{"formula": "Mg4AgGa3", "sg": "Pmma", "xc": "DFT (r2SCAN)", "unscreened plasma energy of free electrons [eV]": 7.25, "least unscreened plasma energy over polarisations [eV]": 6.85, "lowest plasmon [eV]": 12.65, "plasmonic quality −ε1/ε2 at 633 nm": 2.0, "sunlight absorbed by an opaque piece [%]": 16, "daylight through a 10 nm film [%]": 24}
{"formula": "Hf4AlGe7", "sg": "I-4m2", "xc": "DFT (r2SCAN)", "unscreened plasma energy of free electrons [eV]": 2.81, "least unscreened plasma energy over polarisations [eV]": 1.86, "lowest plasmon [eV]": 18.28, "sunlight absorbed by an opaque piece [%]": 42, "daylight through a 10 nm film [%]": 15, "width of hyperbolic range [eV]": 0.00}
{"formula": "Hf4Rh12P", "sg": "Im-3m", "xc": "DFT (r2SCAN)", "unscreened plasma energy of free electrons [eV]": 4.00, "lowest plasmon [eV]": 10.39, "sunlight absorbed by an opaque piece [%]": 43, "daylight through a 10 nm film [%]": 17, "mean interband ε2 from 800 to 2500 nm": 34}
{"formula": "Y5RuAg4", "sg": "P4/mmm", "xc": "DFT (r2SCAN)", "unscreened plasma energy of free electrons [eV]": 4.31, "least unscreened plasma energy over polarisations [eV]": 4.16, "lowest plasmon [eV]": 11.47, "plasmonic quality −ε1/ε2 at 633 nm": 0.28, "sunlight absorbed by an opaque piece [%]": 41, "daylight through a 10 nm film [%]": 43}